Calculated properties

Q: What does PBEsol give for LaCrTeO6 [P312]?
A: The mean atomic volume is 13.3 A^3/atom.

Q: What does MACE-MPA-0 (machine-learned potential) give for Ba3PbO [Pm-3m] (on the lattice of Sr3PbO)?
A: The longitudinal acoustic velocity (polycrystalline average) is 4.133 km/s, the speed of sound (shear waves, polycrystal) is 2.270 km/s and the elastic-constant Debye temperature TD is 248.2 K.